First-principles data

At the PBE (216 sites) level, the singly negative NV centre with back-site carbon in zinc-blende SiC subjected to a lattice strain of (−1.4, +0.6, −1) percent shows a ZFS parameter D of 1032 MHz, a rhombic fine-structure parameter E of 194 MHz, an isotropic hyperfine coupling of ¹³C at C1 of 55.0 MHz and a b(¹³C) at C1 of 28.4 MHz.